Calculated properties

DFT-r2SCAN predicts that tetragonal CuKO [I4<sub>1</sub>/amd, #141] has a magnetic moment per atom of 0.00 Bohr magnetons per atom.